DFT results

- O vacancy in the near-interface region of the SiO$_{2}$/4H-SiC stack with polar interfaces, model 3, 0.7 Å into the amorphous SiO2 from interface 1, the Si face, (0001), of 4H-SiC against SiO2, total charge 0, reaction: among the atoms of Si-Si + H2, a step that breaks H-H and forms Si-H and Si-H: HISS (remark: one path at one site in one model; a more direct path may be much lower; not checked against measurements) apparent activation energy relative to the separated neutral site and gas-phase H$_{2}$ 1.27 eV
- HfC (Fm-3m), Ru on C's site: PBEsol on r2SCAN geometries (remark: not checked against measurements) solution energy of Ru relative to bulk Ru and diamond 6.95 eV
- bare surface of noncrystalline Al$_{2}$O$_{3}$, etch step CF4(g) → CF3 (on 1 Al and 1 O) + F (on 1 Al) (CF4 breaking its C-F bond), 1.11 nm² surface cell: r2SCAN+rVV10 (remark: one patch of a glass that a learned potential made) highest occupied orbital energy of the initial slab on the absolute vacuum scale -7.20 eV, lowest unoccupied level of the slab relative to the vacuum level before reaction -2.90 eV, Δμ$_{⊥}$ per cell (initial surface → TS, outward positive) 0.48 e Å
- bare (111) surface of cubic bixbyite In$_{2}$O$_{3}$, surface In atom (bonded to 4 O, and to 2 F of the adsorbate; 1.2 Å below the adsorbate-free surface's top heavy atom) beside reacted F2 (split into 2 × F (on In)), adsorbate coverage of 0.56 per nm²: PBEsol ΔSCF on r2SCAN+rVV10 geometries (remark: its lab check passed, but had no case like this; other products may be lower) E$_{B}$(In 3d5/2) − E$_{B}$(substrate In 3d5/2) 0.60 eV
- AlH3(N(CH3)3) adsorbed on Al-terminated θ-CuAl2(001) precovered with 1.1 iPr-amd per nm², 1.83 nm² cell, iPr-amd: N,N'-diisopropylacetamidinate: RPBE//rev-vdW-DF2 (remark: the same calculation in rev-vdW-DF2 missed its lab check on clean surfaces) adsorption energy (negative values indicate binding) -0.42 eV
- monoclinic ZrO$_{2}$ (P2$_{1}$/c), substitutional N on the O site (NO), 3-fold Zr-coordinated O site, mean distance 2.09 Å, total magnetic moment 0 μB for q = +3 and 1 μB for q = +2, metastable configuration for q = +2: DFT (r2SCAN) (remark: one charge is never the lowest (negative U); the spin is unsure; a lower electronic state was found; one vibration describes it poorly; the host also self-traps holes; such barriers missed their lab check, and real ones can be far lower) ΔE$_{b}$ for hole capture, q = +2 (classical, from potential energy curves along the configuration coordinate) 0.19 eV
- CdTe (F-43m), V_Cd at the Cd core of the 30° Shockley partial dislocation, Burgers vector 1/6⟨112⟩, line along ⟨110⟩, glide plane (111), core structure: glide set, unreconstructed, one defect per 18.5 Å of line: HSE06 on r2SCAN geometries (remark: the same calculation in r2SCAN missed its lab check in Si; includes the potential of a charged line, which depends on the cell) binding energy to the dislocation (positive = attractive) at a Fermi level 0.38 eV above the VBM 1.05 eV, binding energy to the dislocation (positive = attractive) at a Fermi level 1.46 eV above the VBM 1.37 eV
- (010) β-Ga$_{2}$O$_{3}$ hydroxylated to 5.8 bridging and 5.8 terminal OH/nm², Br atom (bonded to Ga of the surface; accepting 3 H bonds from O) of reacted HBr (split into Br (on Ga) and H (on O)), adsorbate coverage of 0.73 per nm²: PBEsol ΔSCF on r2SCAN+rVV10 geometries (remark: not checked against measurements; other products may be lower) Br 3d5/2 binding energy shift relative to Br bonded to H in gas-phase HBr -3.64 eV
- AlN, substitutional Hf on the Al site neighboring an Al vacancy (HfAl–VAl), charge -1, spin 1/2, about C1 symmetry, nucleus: N with 4 Al at 1.89 to 1.90 Å, 2.89 Å from the atom with the most spin: r2SCAN on HSE06 geometries ¹⁴N NQCC -0.06 MHz, net spin within the atom's Voronoi cell 0.037 electrons
- zinc-blende Si$_{0.5}$Ge$_{0.5}$ (F-43m), substitutional Ag on the Si site (AgSi), an ordered alloy, charge 0, spin 1/2, about Cs symmetry, nucleus: Si with 4 Ge at 2.37 to 2.41 Å, 2.37 Å from the atom with the most spin, mean of 2 alike: hybrid DFT (HSE06) (remark: not the lowest state that a search found; not HSE06's ground state; may be spin-contaminated; sensitive to the k-mesh; rough, as it's sensitive to the k-mesh; the isotropic part lacks core polarization) eigenvalue of A(²⁹Si) closest to zero -1.52 MHz, ²⁹Si A-tensor principal component of second-largest magnitude -2.73 MHz, largest-magnitude principal value of the ²⁹Si hyperfine tensor -14.6 MHz
- ZnTe, substitutional Bi on the Te site (BiTe): DD-RSH-CAM (remark: this method missed its lab check) upper limit of the stable charge-state range 1 e, lowest stable charge state q -1 e
- ferroelectric orthorhombic HfO$_{2}$, substitutional C on the O site neighboring substitutional Si on the Hf site (CO–SiHf), charge -1, spin 1/2, on the O site with 4 Hf at a mean 2.18 Å, about C1 symmetry, nucleus: O with 1 Si at 1.69 Å and 2 Hf at 2.07 to 2.24 Å, 2.64 Å from the atom with the most spin: DD-PBE0 on HSE06 geometries (remark: this charge is never the stable one; the electron may be partly the host's own) Fermi contact hyperfine coupling a$_{iso}$ of ¹⁷O -12.3 MHz, uniaxial hyperfine constant b of the oxygen-17 nucleus (A∥ = a + 2b) -4.94 MHz, ¹⁷O C$_{Q}$ 3.41 MHz, net spin within the atom's Voronoi cell 0.031 electrons
- cyclo[C(CH2)CHCHCHCH] adsorbed on Ir(100): detailed balance with unit sticking on r2SCAN+rVV10//rev-vdW-DF2 (remark: the same calculation in rev-vdW-DF2 missed its lab check on binding energies) log10(k$_{des}$/s⁻¹) at 200 °C -32.6, log10(k$_{des}$/s⁻¹) at 300 °C -23.6, log10(k$_{des}$/s⁻¹) at 400 °C -17.3
- subsurface H migration toward the (110) surface of Mo, 10.7 H/nm² adlayer (6 per cell), initial state: weakest-bound atom at its most stable site up to 2.15 Å deep, final state: at its most stable surface site, others adsorbed throughout: rev-vdW-DF2 (remark: not checked against measurements; the saddle leads to a state with another adatom moved) effective barrier for the overall process, ZPE not included 0.03 eV
- pristine Si(001)(2×1), band of the Ge-H stretch of GeH2 bonded to C and Si (the higher in wavenumber of 2 such; one mode per cell) at the reacting site after the step GeH3CH3(g) → GeH2CH3* + H* (at the two atoms of one dimer (bare Si and bare Si)), cell area 2.4 nm²: DFT-PBEsol (remark: the product may have lower forms) bond length averaged over the stretching bonds 1.539 angstrom
- bare tetragonal SrTiO3(001), SrO-ended, ordered monolayer of the phosphonic acid C8H19O3P (R-PO(OH)2 → RPO3H* + H*, R = octyl, H* on a surface anion): r2SCAN+rVV10 on rev-vdW-DF2 geometries (remark: not checked against measurements; a small difference, which magnifies errors) differential reaction energy per molecule from 3.30 to 4.95 molecules/nm² (negative = favorable) -3.2 eV
- Mg3CdTe4 (P-43m), Mn on Mg's site, an ordered alloy: r2SCAN+rVV10 distance between Mn and its nearest neighbor Te in the +1 charge state 2.69 angstrom, Mn dopant offset from the lattice site at q = +1 0.01 angstrom, distance between Mn and its nearest neighbor Te in the 0 charge state 2.74 angstrom, Mn dopant offset from the lattice site at q = 0 0.00 angstrom
- V_O defect in the vicinity of the interface between HfO$_{2}$/SiO$_{2}$ and Si$_{0.5}$Ge$_{0.5}$(001) coherently strained to Si, 0.3 Å into the Si0.5Ge0.5 from interface 1, the upper (001) face of Si0.5Ge0.5 against SiO2, total charge 0, reaction: Si-Si + H2O → Si-OH + H-Si: HSE06 + transition-state theory with a kT/h prefactor (remark: one path at one site in one model; not checked against measurements) log10 of the backward rate constant in s⁻¹, including ZPE correction, at 125 °C -6.8, log10 of the backward rate constant in s⁻¹, including ZPE correction, at 400 °C 1.5
- Al(111) (clean), band of the rock of CH3 bonded to N (the 3rd highest in wavenumber of 3 such; one mode per cell) at the reacting site before the step SiMe3* → SiMe2* + Me* (earlier: SiMe3(NMe2) dissociates at its bond to NMe2), cell area 1.1 nm²: rev-vdW-DF2 (remark: not checked against measurements) I$_{IR}$ per cell (E ⊥ surface) 0.0 km/mol
- gaseous CoF(iPr-amd), name: (N,N'-diisopropylacetamidinato)fluorocobalt: B2GP-PLYP-D3(BJ)//ωB97X-D3(BJ) (remark: not checked against measurements; not a one-electron transition, so may not be a spectrum's first strong band) vertical IP 7.81 eV
- decomposition of H$_{2}$O* to OH* + H* over Rh(211) in the presence of coadsorbed cyclopentadienyl (Cp) at 1.7 nm⁻², surface cell area 1.78 nm²: optB88-vdW//rev-vdW-DF2 (remark: not checked against measurements; the search may have missed a lower arrangement of the layer) ΔE$_{rxn}$ (species adsorbed separately) -0.50 eV
- Al_Cd-doped wurtzite CdSe (P63mc, 2.78% of Cd sites, 4.9×10²⁰ cm⁻³), without spin-orbit coupling, r2SCAN+rVV10 cell size and shape kept as before doping, periodically spaced neutral dopants: LAK on r2SCAN geometries (remark: not checked against measurements) band velocity at E$_{F}$ normalised to the undoped value after correction for band folding by the dopant array 0.99, unfolded spectral weight at the Fermi wave vector k$_{F}$ 97 %, fraction of the band's weight on aluminum at the Fermi surface 1.5 %, contribution of the replaced host atom to the band at the Fermi surface before doping 1.3 %
- amorphous Si$_{36}$O$_{75}$H$_{6}$ cell representing SiO$_{2}$ with one OH per six silicon atoms, reaction Si-OH + HBr → Si-Br + H2O of one molecule with one Si-OH bond, for a single site chosen for its low-energy transition state, bond length 1.62 Å, the Si under attack bound to 4 O and the departing O to 1 H and 1 Si at 124° to that bond: transition-state theory on r2SCAN+rVV10 (remark: not checked against measurements; the glass is a bond-switching model; no tunnelling or back reaction) log10 of the attempt frequency in s⁻¹ at 900 °C, including the zero-point energy factor 11.1
- (0001) LaF$_{3}$ surface, ligand transfer F* + BCl3 → Cl* + BFCl2, which hands Cl to a top La atom (originally bonded to 9 F; already with 1 Cl in place of as many F), 1.33 nm² surface cell: r2SCAN+rVV10 (remark: other bonds change too) bond distance of the new Cl–La bond in the final state 3.10 angstrom
- structurally distorted (100)-oriented cubic TaN with a bare surface, surface Ta atom (bonded to 5 N, and to Si of the adsorbate; 0.6 Å below the adsorbate-free surface's top heavy atom) beside intact adsorbed Si2Cl6, adsorbate coverage of 0.65 per nm²: PBEsol ΔSCF on r2SCAN+rVV10 geometries (remark: its lab check passed, but had no case like this; the thin slab distorts; the surface is metastable, as it has a lower form; partly dissociated, with a bond stretched by over 18%; the slab is probably too thin, so it may be 0.4 eV off; its calibration, in a metal, may not carry over) Ta 4f7/2 core-level binding energy relative to E$_{F}$ (calibrated against one experimental peak) 23.59 eV
- fluorine at the Σ17 (410)[001] symmetric tilt boundary in face-centered cubic copper, solute concentration at the boundary of 1 atom/0.79 nm²: RPBE (remark: only its sign in r2SCAN was checked against measurements) ΔW$_{sep}$ per solute atom (Rice-Wang), solute at the most stable site of either fracture surface, negative for embrittlement -1.62 eV
- GaN, substitutional Ge on the Ga site neighboring substitutional Li on the Ga site (GeGa–LiGa), charge +1, spin 1, about C1 symmetry, nucleus: Ga with 4 N at 1.93 to 1.95 Å, 3.88 Å from the atom with the most spin: hybrid DFT (HSE06) (remark: the isotropic part lacks core polarization) Fermi contact term for ⁶⁹Ga -54.5 MHz, axial hyperfine coupling constant b of ⁶⁹Ga (with A∥ = a + 2b) 1.11 MHz
- CH4 adsorbed on bare Au(111), coverage 0.86 per nm², intact: r2SCAN+rVV10 (remark: the real surface's reconstruction is left out) surface distortion energy 0.00 eV, energy cost of distorting the adsorbate from its free geometry to its adsorbed geometry 0.00 eV, adsorbate-slab interaction energy, excluding deformation energies -0.18 eV, change in nonlocal dispersion energy on adsorption -0.13 eV, ΔZPE of adsorption 0.01 eV, maximum adsorbate vibrational wavenumber (harmonic approximation) 3136 cm⁻¹
- α-Ta, migration of the In$_{Ta}$–V$_{Ta}$ pair, path: the lowest for long-range travel: DFT-PBEsol (remark: a rival form or path lies close; this method missed its lab check) activation volume for migration (positive when the barrier increases with pressure) 0.3 Å^3, strain derivative of the migration barrier for biaxial strain in the (110) plane (tensile positive), minimum over orientations -65 meV/%, biaxial strain sensitivity of the activation energy for migration, (110) plane, tension positive, signed maximum over orientations 41 meV/%, lower limit over orientations of the slope of hopping barrier versus tensile strain, uniaxial loading along [100] -14 meV/%, maximum strain derivative of the migration barrier over orientations, uniaxial stress along [100] (tensile strain positive) 6 meV/%
- Al substituting for Si at the Σ9 (221)[1-10] symmetric tilt grain boundary of fluorite CoSi$_{2}$, number of solute atoms per unit GB area = 0.79 nm⁻²: RPBE (remark: not checked against measurements) E$_{seg}$ at the most stable site vs. the same site type in bulk CoSi$_{2}$ (negative if bound) -0.33 eV
- unmodified silver (111), ordered monolayer of the thiol C12H23F3S (R-SH → RS* + ½ H2, R = 12,12,12-trifluorododecyl), areal density 3.47 nm⁻², 1-molecule supercell: optB88-vdW on rev-vdW-DF2 geometries (remark: not checked against measurements; noisy by about 0.05 eV) work function of the unfunctionalized surface 4.82 eV
- amorphous Ga-Zn-O with Ga:Zn = 5:1, Ga atom (bonded to 4 O; 3.81 Å from the defect) at an O vacancy with two H 2.7 and 4.2 Å away (charge +2; as one H on metal and a hydroxyl; the missing O was bonded to 3 Ga; the metals nearest to the vacant site are Ga at 2.0 Å, Ga at 2.1 Å, Ga at 2.4 Å, Ga at 2.8 Å and Ga at 3.4 Å): DFT (r2SCAN) (remark: not checked against measurements; a learned potential made the glass; without the cell's charged background, about 0.2 eV higher per unit of positive charge; with the core hole its sign may differ) initial-state Ga 1s core-level binding energy shift relative to the Ga average in the defect-free film -0.20 eV, defect-induced initial-state shift in the Ga 1s binding energy of the same atom -0.17 eV